Computed values

- interstitial H near the interface of Al2O3 on In0.5Ga0.5As(110), 0.1 Å into the In0.5Ga0.5As from interface 2, the lower (110) face of In0.5Ga0.5As against Al2O3, bonded to 1 As at charge +1, bonded to 1 Ga at charge -1: HSE06 (remark: one site in one model; a metastable level; this method missed its lab check) ε_vert(0→-1) − E_VBM(In0.5Ga0.5As) 0.69 eV, Franck-Condon relaxation energy in charge state -1 after the vertical transition from 0 0.65 eV, total mass-weighted displacement, 0/-1 6.3 amu^½ Å